First-principles data

## freestanding (111)-oriented monoclinic HfO₂ (P21/c) thin film with a thickness of 6 cation layers, bare, doped with 2 N for O and 1 O vacancy per 49 Å² cell, dopants in the second cation layer
r²SCAN on r²SCAN+rVV10 geometries results
remark: the same calculation in r2SCAN+rVV10 missed its lab check; includes a lasting rearrangement of the host; includes a move of the O vacancy to the surface
ΔE_seg referenced to the centre of the slab (negative favours segregation): -0.375 eV per N